DFT results

HgNa₄Sb₂ in #166
functional: HSE06 with spin-orbit coupling
calculated electronic band gap: 1.05 eV

CrF₅Sc in #12
functional: r2SCAN+U+rVV10
remark: the magnetic order is undecided
net magnetization: 0.57 μ_B/atom